Simulation summary

[rev-vdW-DF2] CHOH adsorbed on (CH3)3CN-precovered Mo(321) with 3.0 (CH3)3CN per nm², slab area 1.67 × 10⁻¹⁴ cm² per cell (remark: the layer rearranges into a lower form than its reference; the search may have missed a lower arrangement of the layer): d_min(C–Mo), adsorbate C to surface Mo = 2.14 Å, d_min(H–Mo), adsorbate H to surface Mo = 1.91 Å, d_min(O–Mo), adsorbate O to surface Mo = 2.36 Å, length of the C–H bond in the adsorbed state = 1.27 Å, length of the C–O bond in the adsorbed state = 1.47 Å, length of the O–H bond in the adsorbed state = 0.98 Å